Simulation summary

hybrid DFT (HSE06) gives a (110)-cut slab of KNa2P (approximately 8 Å thick, indexed in the unit cell of the ordered structure) a theoretical smallest valence-to-conduction band gap at the same k-point of 0.618 eV.

DFT (PBEsol) gives monoclinic AgCdAlTe3 (Cm) a theoretical smallest valence-to-conduction band gap at the same k-point of 0.457 eV.

HSE03 gives cubic Cs2ThI6(111) (Fm-3m) (film thickness 13.7 Å) a theoretical smallest valence-to-conduction band gap at the same k-point of 3.926 eV.

DFT (r2SCAN) gives trigonal CdHgS2(11-20) (P3m1) (film thickness 10.4 Å) a theoretical smallest valence-to-conduction band gap at the same k-point of 1.568 eV.